Calculated properties

According to transition-state theory on RPBE with PBEsol's prefactor, a single Bi adatom at a close-packed step of V(110) (remark: the same calculation in r2SCAN+rVV10 missed its lab check on barriers; the adatom is metastable, as it's lower once it enters or rearranges the surface; only a scale, as the barrier is under 3 kT) has a terrace site-to-site jump frequency per path at 250 °C of 7.7e+10 s⁻¹ and a terrace site-to-site jump frequency per path at 400 °C of 1.3e+11 s⁻¹.
According to r2SCAN+rVV10//rev-vdW-DF2, Al(N(CH₃)₂)Cl_ads → AlCl_ads + N(CH₃)₂_ads on Al-terminated D023-ZrAl₃(110) (remark: the same calculation in rev-vdW-DF2 missed its lab check) has a transition-state energy relative to the adsorbed reactant of 0.98 eV.
According to r2SCAN+rVV10, the reaction Ti-O + HF → Ti-F + H-O of one molecule with one Ti-O bond in a-SrTiO₃ (attack on Ti with 5 O ligands, at one bond of length 1.8 Å selected for a low TS, leaving O attached to 1 Ti and 3 Sr at 100°, 100° and 106° relative to the bond) (remark: this method missed its lab check on reaction energies; a learned potential made the glass; other bonds change too; the search is unsure in glasses with a metal; the molecule falls apart with no barrier; the attacked bond doesn't fully break) has a Gibbs free energy of reaction at 25 °C with each gas at 1 bar of -1.21 eV, a Gibbs free energy of reaction at 400 °C with each gas at 1 bar of -0.64 eV and a Gibbs free energy of reaction at 900 °C with each gas at 1 bar of 0.08 eV.
According to DFT (r2SCAN), interstitial Na in luzonite Ga3AlAs4 (P-43m) (an ordered alloy) has a Bader charge of the Na atom in charge state +1 of 0.79 e.
At the ωB97M-V with measured sublimation enthalpies and rev-vdW-DF2's formation energy of the solid level, the reaction Ti(CH3)Cl3(g) + 33/8 SiH2I2(g) → TiSi2(s) + 1/4 SiI3CH3(g) + 15/8 SiI4(g) + 9/4 H2(g) + 3/4 CH4(g) + 3 HCl(g) (remark: this method missed its lab check) shows a heat of reaction at 298 K (ΔH) of 0.21 eV.
According to r2SCAN ΔSCF on r2SCAN+rVV10 geometries, a surface O atom (bonded to 2 Zn, and to Sn of the adsorbate; 0.2 Å above the adsorbate-free surface's top heavy atom) beside the adsorbed product of the step O-H* + Sn(OMe)4 → O-Sn(OMe)3* + MeOH on hydroxylated wurtzite ZnO(0001) surface with 5.6 OH per nm² in bridge sites (adsorbate coverage of 0.92 per nm²) (remark: its lab check passed, but had no case like this; the slab has an unscreened polarization field; the slab's own field lowers the top's lines by roughly 0.2 eV against the substrate's; the product may have lower forms) has an O 1s binding energy (referenced to the vacuum level of the adsorbate-free surface, calibrated to one measured line) of 532.75 eV, a ΔEB(O 1s) relative to the substrate line of -0.53 eV and an O 1s initial-state shift vs. the substrate line of -0.59 eV.
According to RPBE//r2SCAN+rVV10, the removal of one surface atom as TaF(g) on F adsorbed on clean cubic TaN(100), coverage 5.2 nm⁻² (0.77 nm² supercell) (remark: not checked against measurements; an upper bound; r2SCAN+rVV10's magnetism here may be an artefact; the starting surface has a lower form) has an E_rem, lowest value among the sites found, any ligands sourced from the surface of 6.58 eV.
At the DFT (r2SCAN) level, an O atom (bonded to 4 In; 2.64 Å from the defect) at an O vacancy (charge 0; the missing O was bonded to 2 In, 1 Ga and 1 Zn; nearest metals Ga at 1.4 Å, In at 2.0 Å, In at 2.2 Å, Zn at 2.6 Å and Ga at 3.2 Å) in amorphous In-Ga-Zn-O (In:Ga:Zn = 3:1:1) (remark: not checked against measurements; a learned potential made the glass; it may ionize in a larger cell; with the core hole its sign may differ) shows an initial-state ΔBE(O 1s) vs. the O mean in the defect-free film of 0.46 eV and an initial-state O 1s core-level shift (CLS) from the same atom's binding energy in the pristine structure of 0.28 eV.
According to harmonic transition-state theory on RPBE//rev-vdW-DF2, the dissociation of surface-bound SiH₂N(C(CH₃)(NCH₃))(CH₃) into surface-bound SiHN(C(CH₃)(NCH₃))(CH₃) and H on Ni/Si-terminated NiSi(010) (axes b < a < c) (remark: the surface itself rearranges; the saddle is mainly another motion than the bond's breaking) has a log10 of the forward rate constant in s⁻¹ at 200 °C of 13.0, a log10 of the forward rate constant in s⁻¹ at 300 °C of 13.1, a log10 of the forward rate constant in s⁻¹ at 400 °C of 13.1 and a lg(k_rev/s⁻¹) at 300 °C, site-normalised, unit coverages of 10.5.
At the DFT (r2SCAN) level, the P42/nmc tetragonal polymorph of ZrO₂ with 1.56% of the anion sites substituted by N and 1.56% by Cl (Zr₃₂O₆₂NCl supercell, cell shape and volume relaxed to zero stress) (remark: not checked against measurements; the tetragonal cell is distorted, and is tetragonal only on average) shows a one third of the trace of the optical dielectric tensor of 5.09.
According to r2SCAN ΔSCF, an In atom (with a share of the trapped electrons; neighbours O at 2.10, 2.12, 2.18 and 2.34 Å; nearest metal In at 2.93 Å; 1.58 Å from the defect) at an O vacancy with one H 4.2 Å away (charge -1; as H on metal; the missing O was bonded to 2 In, 1 Ga and 1 Zn; the metals nearest to the vacant site are In at 1.6 Å, In at 2.0 Å, Zn at 2.2 Å, Ga at 3.3 Å and Ga at 3.4 Å) in amorphous InGaZnO₄ (remark: not checked against measurements; a learned potential made the glass; metals trap two of the electrons, and in HSE06 such forms are almost never as stable as charge +1; without the cell's charged background, about 0.2 eV higher per unit of positive charge) has an EB(In 3d) − ⟨EB(In 3d, defect-free film)⟩ of -0.45 eV.
At the DFT-PBEsol level, HfO₂ (polar orthorhombic Pca2₁) doped with Mg on 3.12% of the cation sublattice and charge-balanced by vacancies on 1.56% of O sites (uniform cation-plane-crossing switching path through Pbcm (oxygen crosses), (001) film, ε_biax = +2%, one quasirandom Hf₃₁MgO₆₃ cell) (remark: not checked against measurements) shows a polarization reversal barrier of 164.6 meV per formula unit, an energy of the switched state relative to the initial state, with the dopant sites unchanged of 0.0 meV per formula unit and a ½ΔP on switching, c-axis component of 69.1 μC cm⁻².
At the DFT (r2SCAN) level, a Zn atom (bonded to 4 O at 1.94 to 1.99 Å) in amorphous indium zinc oxide with an atomic In:Zn ratio of 1:5 (quenched sample no. 4, free of defects) (remark: such values missed their lab check; a learned potential made the glass) shows a ⁶⁷Zn quadrupole coupling C_Q (eQV_zz/h) of 8.4 MHz and a η (EFG) of 0.84.
At the transition-state theory on RPBE//r2SCAN+rVV10 level, the reaction AsH3(g) + Cl* → AsH2* + HCl(g) (exchange with a surface group; the molecule's H atom bonds to the surface group's Cl atom, and the rest of the molecule stays on the surface) at a surface Ga atom on otherwise clean GaP(001) with the 2×4 mixed-dimer reconstruction (next to one H-capped P atom, supercell area 2.36 nm²) (remark: not checked against measurements; the barrier may be largely the molecule's release from another site) shows a log_10 r for barrier crossing from the gas phase (r in s⁻¹ per unoccupied site, p = 1 Torr, T = 400 °C) of -4.9, a log_10 r for barrier crossing from the gas phase (r in s⁻¹ per unoccupied site, p = 1 Torr, T = 550 °C) of -3.6 and a log_10 r for barrier crossing from the gas phase (r in s⁻¹ per unoccupied site, p = 1 Torr, T = 700 °C) of -2.6.
At the rev-vdW-DF2 level, the reaction Rh(C2H4)2(acac)* → Rh(C2H4)(acac)* + C2H4* on Rh(111) precovered with 11.4 Al per nm² (1.57 nm² cell, acac: acetylacetonate) (remark: this method missed its lab check on clean surfaces' barriers; the layer has a lower arrangement that the search missed; the barrier may be far too high, as the path may not begin at the reactant's lowest pose; the surface itself rearranges; the search may have missed a lower arrangement of the layer; the clean surface's value is doubtful; it binds differently on the clean surface) shows a change in transition-state energy from the clean surface, with both energies relative to the gas of -1.39 eV.
At the r2SCAN+rVV10 level, the reaction Al-O + HBr → Al-Br + H-O of one molecule with one Al-O bond in amorphous Al2SiO5 (at one 1.92 Å bond picked for a low transition state and for a low product, with the attacked Al bonded to 5 O, and the leaving O to 3 Al at angles of 124° and 127° to the bond) (remark: this method missed its lab check on reaction energies; a learned potential made the glass; other bonds change too; the search is unsure in glasses with a metal) shows a Gibbs free energy of reaction at 25 °C with each gas at 1 bar of -0.26 eV, a Gibbs free energy of reaction at 400 °C with each gas at 1 bar of 0.34 eV and a Gibbs free energy of reaction at 900 °C with each gas at 1 bar of 1.12 eV.
At the RPBE on rescaled r2SCAN geometries level, a Nᵢ center in CNb (Fm3̄m) (in equilibrium with N₂ at 1 bar, compound phases excluded) (remark: not checked against measurements; the defect's cell may have distorted, which slightly raises its energy) shows a log₁₀ solubility of N (N/host atomic ratio) at 100 °C of -58.3, a log₁₀ solubility of N (N/host atomic ratio) at 400 °C of -33.7 and a log₁₀ solubility of N (N/host atomic ratio) at 800 °C of -22.3.
At the HSE06 ΔSCF on r2SCAN geometries level, a nearest-neighbor F_O–Sc_Hf pair in ordered Hf₀.₅Zr₀.₅O₂ (Pc) (polar orthorhombic phase, Hf and Zr in alternate (001) planes, charge -2, on the O site with 2 Zr at 2.04 to 2.16 Å and 1 Hf at 2.13 Å, atom: F with 2 Zr at 2.20 to 2.25 Å, 1 Sc at 2.27 Å and 6 O at 2.53 to 2.83 Å, part of the defect) (remark: such values missed their lab check, which had only other elements) shows a F 1s BE shift referenced to the fluorine-on-oxygen defect with charge +1 of -0.96 eV.
According to optB88-vdW on rev-vdW-DF2 geometries, an ordered monolayer of the alcohol C12H26O (R-OH → RO* + ½ H2, R = dodecyl) on Ag(111) (clean surface) (5.56 molecules per square nanometre, with 2 in the computational cell) (remark: this kind of calculation missed its lab check; such changes were mostly too negative; noisy by about 0.05 eV) has a WF shift vs. uncoated substrate of -0.72 eV.
At the BEEF-vdW on rev-vdW-DF2 geometries level, an ordered monolayer of the amine C8H19N (R-NH2 → RNH2*, R = octyl) on Ta(110) (clean surface) (3.72 molecules per square nanometre, with 2 in the computational cell) (remark: not checked against measurements) shows a ΔE_rxn per molecule (vs uncoated surface + gas, negative if favourable) of -1.23 eV and a φ (uncoated substrate) of 5.01 eV.
At the DFT (r2SCAN) level, Ir migration by the vacancy mechanism in V2AlC (P63/mmc) (on Al's site, paired with a vacancy of Al) shows a magnetic moment of Ir at the transition state of 0 μB, a relaxation volume at the saddle point of -0.3 Å^3, a nearest iridium-vanadium distance at the transition state of 2.42 Å and a nearest iridium-aluminum distance at the transition state of 2.44 Å.
According to HSE06 on r2SCAN+rVV10 geometries, In-doped wurtzite GaN with In on 8.33% of cation sites ((0001) film, equibiaxial strain -2%, one SQS realization (Ga₄₄In₄N₄₈), lowest unconstrained path found for polarization switching in 48 f.u.) has a calculated energy gap (at the transition state) of 2.97 eV.
According to PBE0-D3(BJ)/SMD//B3LYP-D4, the aqueous cleavage of the Si-O bond of Si(OH)3-OSiH3 (a cluster model of SiO2) by H3PO4 (no further explicit waters, etchant at 1 mol/L, associative path) (remark: this method missed its lab check) has a largest free energy barrier at 25 °C measured from the reactants or any preceding minimum of 74.7 kJ mol⁻¹ and a lg(k/s⁻¹) per bond from Eyring theory at 25 °C and c(etchant) = 1 mol/L of -0.3.
At the r2SCAN+rVV10//rev-vdW-DF2 level, the reaction HfH(cyclo[CCHCHCHCH])Cp(NH)Cl* → Hf(cyclo[CCHCHCHCH])Cp(NH)Cl* + H* on Hf/N-terminated HfN(100) (remark: this method puts whole depositions too far uphill) shows a ΔrE for separately adsorbed species of 0.77 eV.
According to DFT (LDA), monoclinic (P21/c) Hf0.75Zr0.25O2 with Sc on 6.25% of the cation sites and compensating vacancies on 1.56% of the O sites (stress-free, one quasi-random Hf23Zr7Sc2O63 cell) (remark: not checked against measurements) has an energy relative to the polar o-phase (Pca2_1) of -46.1 meV per formula unit.
According to DFT-PBEsol, the band of the bend of OH bonded to Hf and Si (the lower in wavenumber of 2 such; one mode per cell) at the reacting site before the step Hf-O-H* + AlMe3 → Hf-O-AlMe2* + CH4 (earlier: HfCl4 binds at O-H and loses Cl as HCl, then H2O replaces the grafted group's Cl with OH, releasing HCl (three times)) on (101)-oriented alpha-cristobalite SiO₂ with 4.9 Q3 Si-OH surface sites per nm² (1.6 nm² surface cell) (remark: not checked against measurements; less sure, as it couples to atoms that were held; rough, from few k-points) has an in-plane IR intensity per cell (x + y) of 150 km/mol.
According to rev-vdW-DF2, the reaction MoI4(g) + 4/3 Si3H8(g) → MoSi2(s) + 2 SiI2(g) + 16/3 H2(g) (remark: this method missed its lab check, putting depositions too far uphill) has a ZPE-uncorrected reaction energy (electronic energies only) of -1.26 eV, a Gibbs free energy of reaction at 200 °C and 1 bar partial pressure of each gas of -4.09 eV, a Gibbs free energy of reaction at 300 °C and 1 bar partial pressure of each gas of -4.61 eV and a Gibbs free energy of reaction at 400 °C and 1 bar partial pressure of each gas of -5.14 eV.
According to ωB97M-V//PBE0-D3(BJ), the gas-phase reaction Cr(CO)5(NCMe) → Cr(CO)4(NCMe) + CO (NCMe: acetonitrile) (remark: this method missed its lab check) has a Gibbs free energy of reaction at 700 K and 1 bar of 25 kJ mol⁻¹.
At the TASK level, (V_O + S) near the interface of GaN(0001) with overlying Al₂O₃ (depth 0.8 Å in a-Al₂O₃ from interface 1 with the Ga face (0001) of GaN) (remark: one site in one model; one charge is only metastable; the same calculation in HSE06 missed its lab check) shows an ε(+1/0) − E_VBM, GaN of -0.62 eV.
At the PBEsol on r2SCAN geometries level, Pd diffusion via vacancies in IrSi (Pnma) (substitutional on the Si site, paired with a Si vacancy, b < a < c setting) (remark: not checked against measurements; an upper bound; activation energies built on it missed their lab check) shows an Em along [010] of 0.76 eV, an upper limit on the migration energy for diffusion in all three dimensions of 1.95 eV and an E_saddle,max (solute hops) − E_min (solute–vacancy pair) of 0.16 eV.
At the DD-PBE0 on HSE06 geometries level, a nearest-neighbor S_Ge–V_Ge pair in alpha-Ge (at the measured lattice, charge -1, spin 1/2, about Cs symmetry, nucleus: Ge with 4 Ge at 2.45 to 2.51 Å, 4.44 Å from the atom with the most spin, mean of 2 alike) (remark: probably depends on the cell's size; sensitive to the k-mesh) shows an atomic spin population (Voronoi partitioning) of 0.014 electrons.
At the r2SCAN-D4//ωB97X-D3(BJ) level, the gas-phase protolysis TaI5 + (CH3)2NNH2 → Ta(CH3N(CH3)NH)I4 + HI (remark: the same calculation in ωB97M-V missed its lab check on activation energies) shows an enthalpy of the singlet transition state for step 1 of 2 relative to the separated reactants at 298 K of -8.5 kJ mol⁻¹.